First-principles data

trigonal GeTiS2Se2 in P3m1 by rVV10 -> elastic stiffness constant C33 37.40 GPa, elastic stiffness constant C44 7.08 GPa, ν_VRH 0.301
tetragonal Mg2CdZnTe4 in P-4m2 by DFT-PBEsol (remark: without LO-TO splitting) -> highest optical phonon frequency at Γ 288 1/cm
trirutile MgBi2O6, +2% [001] uniaxial strain by PET-OMat-S+D3(BJ) (machine-learned potential) (remark: without LO-TO splitting) -> highest optical phonon frequency at Γ 636 1/cm
rhombohedral BaB2GeO6 in R-3 by DFT-r2SCAN (remark: without LO-TO splitting) -> highest optical phonon frequency at Γ 1240 1/cm
tetragonal LiSrBi in P4/nmm by DFT-r2SCAN (remark: doubtful) -> effective mass of electrons 0.20 m_e
FePdCu2 in P4mm by DFT-r2SCAN -> lattice parameter along the a axis 2.676 Å, c 7.047 Å, density 9.519 g/cc, mean NN distance 2.547 Å, minimum first-shell distance around Fe 2.562 Å, longest center-to-vertex distance in the Fe coordination polyhedron 2.676 Å
PbAl2Si2O8 in P-3 by DFT-PBEsol -> Hill-averaged shear modulus G_H 39.70 GPa, E_VRH 105.1 GPa, elastic stiffness constant C11 176.2 GPa, elastic stiffness constant C12 83.25 GPa, elastic stiffness constant C13 63.01 GPa
orthorhombic TlIn4I5 in Immm by DFT (LDA) (remark: doubtful) -> directional harmonic mean hole mass ⟨1/m_h*⟩⁻¹ 0.193 m_e
orthorhombic Hf3Ti2In in Cmmm by DFT-HSE06 -> wavenumber of the lowest-lying optical phonon at the Brillouin zone centre (negative if imaginary) 93.22 1/cm
YTiN in P4/nmm by DFT-HSE06 -> calculated E_gap 0.00 eV
SrCaAuSb in F-43m, +1.5% uniaxial strain along [100] by DFT (LDA) -> average volume per atom 26.4 A^3/atom
La2Pd2SiAs in P-6m2, at 2 GPa by DFT-PBEsol -> average volume per atom 21.3 A^3/atom